TaWMo2P4 (Pmm2), +0.8% biaxial strain in the (001) plane by r2SCAN => mean atomic volume 14.9 Å3/atom
NaLiTaVO6 (R3), +2.4% biaxial strain in the (11-20) plane by PET-OMAD-S+D3(BJ) (machine-learned potential) => E<sub>strained</sub> − E<sub>unstrained</sub> 8.136 meV per atom, mean in-plane normal stress in the tension-positive convention 5.035 GPa